DFT results

We ran r²SCAN ΔSCF on r²SCAN+rVV10 geometries on a C atom (bonded to 2 H and 2 C; one of 2 alike) of intact adsorbed BuNH2 on amorphous Si$_{3}$N$_{4}$ slab terminated by NH$_{2}$ (4.3 nm⁻²) and NH (4.3 nm⁻²) (adsorption density 0.86 nm⁻²) (remark: not checked against measurements; one small patch, and a learned potential made the glass; the surface is metastable, as it has a lower form; a bond of the surface opens) and found that its core-level C 1s binding-energy shift (relative to C bonded to 2 H and 2 C in gaseous BuNH2, 1.52 and 1.52 Å from its heavy neighbours) is -0.51 eV, its initial-state part of the C 1s shift (relative to C bonded to 2 H and 2 C in gaseous BuNH2, 1.52 and 1.52 Å from its heavy neighbours) is 0.39 eV and its final-state (screening) part of the C 1s shift (relative to C bonded to 2 H and 2 C in gaseous BuNH2, 1.52 and 1.52 Å from its heavy neighbours) is -0.90 eV.
When an O atom (bonded to 1 Ga and 2 Zn; 3.45 Å from the defect) at an O vacancy holding one H (charge +1; as H on metal; the missing O was bonded to 1 In, 1 Ga and 2 Zn; nearest metals Zn at 2.0 Å, Zn at 2.0 Å, In at 2.2 Å, Ga at 2.5 Å and Zn at 3.4 Å) in a-In–Ga–Zn–O with cation ratio In:Ga:Zn = 1:1:2 is calculated with HSE06 on r²SCAN geometries (remark: such values missed their lab check; a learned potential made the glass), the quadrupole coupling C_Q of ¹⁷O is 4.61 MHz.
When a substitutional In impurity at the Ga site (In$_\text{Ga}$) in β-Ga$_{2}$O$_{3}$ (C2/m, No. 12) (oct. Ga site, uncharged, direction-averaged) is calculated with HSE06 (partly with r²SCAN force constants) + T-matrix and Boltzmann transport (remark: the same calculation in r2SCAN missed its lab check), the threshold defect concentration (lowering the lattice thermal conductivity at 300 K by 10%) is 1.4e+20 cm⁻³.
We ran r²SCAN on wurtzite GaN containing 16.7 at.% scandium relative to total cations ((0001) growth plane, +1% biaxial strain, one quasi-random Ga$_{40}$Sc$_{8}$N$_{48}$ simulation cell, free of domain walls) (remark: the same calculation in r2SCAN+rVV10 missed its lab check) and found that its piezoelectric constant d33,f of a clamped film (along its normal) is 4.72 pm/V.
When iron-doped ZrO$_{2}$ in the polar Pca2_1 phase, Fe on 12.5% of cation sites with compensating V_O on 3.12% of O sites (cell and ions relaxed to zero stress, single Zr$_{28}$Fe$_{4}$O$_{62}$ SQS cell) is calculated with r²SCAN (remark: not checked against measurements; the polar phase is strongly distorted), the mean optical permittivity is 5.13.
When a Zn atom (bonded to 4 O; 3.32 Å from the defect) at interstitial H (charge -1; as a hydroxyl; nearest metals Zn at 2.2 Å, In at 2.4 Å, Zn at 2.5 Å, In at 2.6 Å and Zn at 2.6 Å) in amorphous In-Zn oxide (In:Zn = 1:3) is calculated with HSE06 on r²SCAN geometries (remark: such values missed their lab check; a learned potential made the glass; it may ionize in a larger cell; metals trap two of the electrons, and in HSE06 such forms are almost never as stable as charge +1; includes a lasting rearrangement of the glass), the quadrupole coupling C_Q of ⁶⁷Zn is -8.1 MHz.
We ran LAK on r²SCAN geometries on a Zn atom (bonded to 4 O; to 5 O without the defect; 2.86 Å from the defect) at interstitial H (charge -1; as H on metal; nearest metals Zn at 1.7 Å, In at 1.9 Å, Zn at 2.9 Å, In at 2.9 Å and In at 3.4 Å) in InGaZnO$_{4}$ (amorphous, low density, 5.53 g/cm³) (remark: such values missed their lab check; a learned potential made the glass; usually not the lowest form at this charge) and found that its quadrupole coupling C_Q of ⁶⁷Zn is -17.0 MHz.
When a substitutional W impurity at the Si site (W$_\text{Si}$) in zinc-blende GeSi is calculated with r²SCAN with HSE06 band edges (remark: spin-orbit coupling matters here, and is left out; less sure for a partly filled d or f shell; a charge may not be stable), the transition level above valence band (0/-1) is 1.05 eV and the transition level below conduction band (0/-1) is 0.04 eV.